First-principles data

According to r2SCAN on HSE06 geometries, the S–S complex (S$_\text{O}$–S$_\text{O}$) in zincite (zinc oxide) (charge +1, spin 1/2, about Cs symmetry, nucleus: Zn with 3 O at 1.94 to 1.95 Å and 1 S at 2.29 Å, 2.29 Å from the atom with the most spin, mean of 2 alike) (remark: this charge is never the stable one; the isotropic part lacks core polarization) has an a$_{iso}$(⁶⁷Zn) of -6.66 MHz and an axial hyperfine parameter b(⁶⁷Zn) (where A∥ = a + 2b) of -0.81 MHz.
At the PBEsol on HSE06 geometries level, the Zn–vacancy complex (Zn$_\text{Ga}$–V$_\text{O}$) in monoclinic IGZO (InGaZnO$_{4}$) in P2/m, No. 10 (Ga and Zn ordered in rows, charge 0, spin 1/2, on the O site with 2 Ga and 2 Zn at a mean 1.99 Å, about Cs symmetry, nucleus: Zn with 4 O at 1.97 to 2.21 Å, with the most spin, mean of 2 alike) (remark: this charge is never the stable one; the isotropic part lacks core polarization) shows an a$_{iso}$(⁶⁷Zn) of 153 MHz and an axial hyperfine parameter b(⁶⁷Zn) (where A∥ = a + 2b) of 5.11 MHz.
At the r2SCAN on HSE06 geometries level, the N–Zn complex (N$_\text{O}$–Zn$_\text{Ga}$) in beta-gallium oxide in C2/m, No. 12 (charge +2, spin 1, on the Ga site with 4 O at a mean 1.84 Å and the O site with 3 Ga at a mean 1.91 Å, about C1 symmetry, nucleus: Zn with 3 O at 1.85 to 1.91 Å and 1 N at 2.20 Å, part of the defect, 2.2 Å from the atom with the most spin) (remark: the ground state is unsure; the isotropic part lacks core polarization) shows an a$_{iso}$(⁶⁷Zn) of -7.51 MHz and an axial hyperfine parameter b(⁶⁷Zn) (where A∥ = a + 2b) of 3.06 MHz.
At the PBEsol on HSE06 geometries level, Zn on Al's site next to a vacancy of O in alpha-Al2O3 in R-3c (charge +2, spin 1/2, about C1 symmetry, nucleus: Zn with 5 O at 1.90 to 2.01 Å, part of the defect, 2.0 Å from the atom with the most spin) (remark: the isotropic part lacks core polarization) shows an a$_{iso}$(⁶⁷Zn) of -43.3 MHz and an axial hyperfine parameter b(⁶⁷Zn) (where A∥ = a + 2b) of -17.4 MHz.